Calculated properties

| compound | space group | theory | result | observed |
|---|---|---|---|---|
| BaCaRhGa | R3m, rhombohedral | r²SCAN+rVV10 | density of states at the Fermi energy 0.68 per eV per atom | - |
| ZrS2Br12 | R-3m, rhombohedral | r²SCAN+rVV10 | V/N 37.0 Å^3/atom | - |
| BiFeO3 | Pm | r²SCAN+U | Fe-site μ_spin magnitude (incl. SOC) 3.75 μ_B | - |
| HfI3 | P63/mcm, hexagonal | r²SCAN+rVV10 | Drude plasma energy ħΩ_p 2.31 eV; rms Fermi velocity ⟨v_F²⟩^(1/2) 4.84 ×10⁵ m/s; resistivity–mean free path product (ρλ) 58.7 ×10⁻¹⁶ Ω m²; ωp,min 0.88 eV; maximum plasma frequency 3.81 eV; resistivity–mean free path product along the best axis 27.8 ×10⁻¹⁶ Ω m² | - |
| Na3WN3 | Cc, monoclinic | r2SCAN meta-GGA | hole effective mass at 10° from the normal to the ab plane 2.5 mₑ; mh* (10° from a) 11 mₑ; b-axis hole effective mass 14 mₑ | - |
| TlPdF3 | Pm-3m, cubic | r2SCAN meta-GGA | energy above hull (E_hull) 0.0 meV/atom; cohesive energy (E_coh) 3.44 eV/atom; crystal density 7.68 g cm⁻³; formation energy per atom including spin-orbit coupling -1.640 eV/atom | density 7.67 g/cm³ (perovskite, X-ray) |
| La3Y5S8 | R-3m, rhombohedral | r2SCAN meta-GGA | interband contribution to ε2 at 3 eV 1.4; interband contribution to ε2 at 5 eV 3.7 | - |
| ThZnPN | R-3m, rhombohedral | r2SCAN meta-GGA | absolute value of eQV_zz/h at the zinc nucleus 7.35 MHz; highest zero-field quadrupole resonance frequency of the Zn nuclei 2.21 MHz; Vzz(P) -0.49 ×10²¹ V/m²; asymmetry parameter of the electric field gradient at P 0.00; Vzz(N) -0.33 ×10²¹ V/m²; asymmetry parameter of the electric field gradient at N 0.00 | - |
| La4PdC | C2/c | r2SCAN meta-GGA | saturation magnetisation μ_0M_s 0.041 T; DOS spin polarization at EF 15 % | - |
| NaInOSe | Pmc21, orthorhombic | r2SCAN meta-GGA | a-axis hole effective mass 1.4 mₑ; c-axis hole effective mass 2.2 mₑ; b-axis hole effective mass 3.7 mₑ | - |
| SrLaAgZn | P4mm, tetragonal | r2SCAN meta-GGA | Sr 4d projected DOS at the Fermi level (states/eV per Sr atom) 0.75; La 5d projected DOS at the Fermi level (states/eV per La atom) 1.16; La 4f projected DOS at the Fermi level (states/eV per La atom) 0.14; Ag 4d projected DOS at the Fermi level (states/eV per Ag atom) 0.046; Zn 3d projected DOS at the Fermi level (states/eV per Zn atom) 0.012 | - |
| Sr4AlSn8 | Pmm2, orthorhombic | r2SCAN meta-GGA | Al 3p orbital occupancy per atom 2.3; centre of gravity of the occupied Al 3p states with respect to the Fermi energy -3.86 eV; Sn 5s orbital occupancy per atom 1.6; centre of gravity of the occupied Sn 5s states with respect to the Fermi energy -6.90 eV; Sn 5p orbital occupancy per atom 3.0; centre of gravity of the occupied Sn 5p states with respect to the Fermi energy -2.06 eV | - |